DFT results

crystal & system & theory & remark & isotropic ¹³⁹La hyperfine coupling a [MHz] & axial ¹³⁹La hyperfine coupling b (A∥ = a + 2b) [MHz] \\
\hline
A-La2O3 & defect pair of Hf replacing La and Hf replacing La, charge +1, spin 1/2, about C1 symmetry, nucleus: La with 7 O at 2.40 to 2.85 Å, 5.08 Å from the atom with the most spin & PBEsol on HSE06 geometries & this charge is never the stable one; the isotropic part lacks core polarization & -5.25 & 3.53 \\